Q: What does PBEsol ΔSCF on r2SCAN+rVV10 geometries give for a surface Cu atom (bonded to H and 8 Cu; level with the adsorbate-free surface's top heavy atom; one of 4 alike) beside reacted HBr (split into Br (on Cu) and H (on Cu)) on bare Cu(100) (coverage 0.99 per nm²) (remark: other products may be lower)?
A: The Cu 2p3/2 core-level binding energy relative to EF (calibrated against one experimental peak) is 932.64 eV and the Cu 2p3/2 chemical shift referenced to the substrate's own Cu 2p3/2 line is -0.17 eV.